DFT results

Within r2SCAN, Sr2ZnGa3Ge4 (P-4m2) is found to have a bulk modulus of 61 GPa.
Within r2SCAN+rVV10, antifluorite Rb2Te (Fm-3m) is found to have a bulk modulus of 13 GPa.
LaIn(AsO4)2 (I-4) was studied in r2SCAN, where its bulk modulus equals 145 GPa.
the Ir-Au-Bi compound Ir₃AuBi₈ (#148) was studied in r2SCAN+rVV10, where its bulk modulus equals 95 GPa.